Simulation summary

Q: What does SG4 give for Nb₆Mo₂WPt₃ (space group Immm)?
A: The volume is 16.4 Å³/atom.

Q: What does vdW-DF3-opt1 give for Ba₂ZnCd₃Ge₄ (space group C222)?
A: The energy of formation is -0.41 eV/atom.

Q: What does DFT-LDA give for Cd₄SeTe₃ (space group Cmmm)?
A: The computed band gap is 0.00 eV.

Task: estimate the DFT (PBEsol) result for Ag₅Sn (space group C2).
Answer: bulk modulus 108 GPa